Within r2SCAN+rVV10 with HSE06 band edges, a film of Mg3NF3(100) on IrAs3(100) is found to have a valence band lineup (Mg3NF3 measured from IrAs3) of -3.09 eV and a conduction band lineup (Mg3NF3 measured from IrAs3) of 1.66 eV.